DFT results

formula  case  method  result
gaseous ZnBr  name: zinc monobromide  ωB97X-D3(BJ)  distance between the zinc and bromine atoms 2.297 angstrom
post-reactive complex for TaBr5 + Zn(C2H5)2 → Ta(C2H5)Br4 + Zn(C2H5)Br (ligand exchange, gas phase)  singlet state  ωB97X-D3(BJ)  Zn–Br separation for the bond created by the reaction 2.52 angstrom; MBO(Zn–Br) for the bond formed during the reaction 0.45
gaseous ZnBr2⁻  doublet, anion of: zinc dibromide  ωB97X-D3(BJ)  center-to-ligand Zn-Br separation 2.425 angstrom; ∠Br–Zn–Br 117 °
gas-phase ligand-exchange TS for SiBr4 + Zn(C2H5)2 → SiBr3CH2CH3 + Zn(C2H5)Br  singlet-state reaction  ωB97X-D3(BJ)  incipient Zn–Br bond distance 2.74 angstrom; Mayer bond order of the incipient Zn···Br bond 0.23